When ordered Cd$_{0.5}$Zn$_{0.5}$Sb$_{2}$ (F222) is calculated with r²SCAN+rVV10, the formation energy is -0.01 eV per atom.

We ran r²SCAN on MoAlP (I4mm) and found that its formation energy is -0.52 eV per atom.